First-principles data

PbCl2 [P21/m], +1.5% biaxial strain in the (100) plane by DFT-PBEsol -> calculated smallest valence-to-conduction band gap at the same k-point 3.646 eV [measured: unstrained PbCl2 (orthorhombic, Pnma): band gap = 4.88 eV (298 K)]
Mg2Hg3Se3Te2 [R3m] by DFT-PBEsol -> volume 30.1 Å3/atom
Au4SnSb [C2/m, #12] by OFR2 -> volume 20.7 Å3/atom
Ba2IrZnN [P4/mmm] by optB88-vdW -> softest optical mode frequency at q = 0 (negative if unstable) 22.61 cm⁻¹
HfTiVN3 [P3m1, #156], +1.6% biaxial strain in the (0001) plane, other dimensions held by DFT-r2SCAN (remark: without LO-TO splitting) -> highest optical phonon frequency at Γ 549 cm⁻¹
Al2SnSe [I-42d] by DFT (LDA) -> calculated E_gap 0.74 eV
epsilon-Ag3Sn, +2% biaxial strain in the (001) plane, other dimensions held by MACE-MPA-0 (machine-learned potential) (remark: without LO-TO splitting) -> highest optical phonon frequency at Γ 116 cm⁻¹
InAl2P2Bi [P3m1, #156], on the lattice of InAl2P2Sb by DFT-r2SCAN -> electronic density of states near the Fermi level (within about 0.2 eV) 0.182 states/eV per atom